MnAu6In [P4/mmm]; r2SCAN; number of electrons in occupied 3d states per Mn atom 5.4; Mn 3d-band center vs. EF (occupied states) -3.78 eV; number of electrons in occupied 5d states per Au atom 9.7; Au 5d-band center vs. EF (occupied states) -4.75 eV; number of electrons in occupied 5s states per In atom 1.4; In 5s-band center vs. EF (occupied states) -6.17 eV